Calculated properties

- Si (Fd-3m), Nb dopant replacing Si at the Frank partial bounding an intrinsic stacking fault, Burgers vector 1/3⟨111⟩, line along ⟨110⟩, fault plane (111), core structure: 5/7 ring, with every atom fourfold, one defect per 15.4 Å of line: dielectric-dependent r²SCAN hybrid on r²SCAN geometries (remark: the same calculation in r2SCAN missed its lab check) E_b to the dislocation (q = 0, E_b > 0 attractive) 2.27 eV